Simulation summary

When AuS$_{2}$Cl (#20) is calculated with LDA, the optical transition energy (median) is 2.242 eV.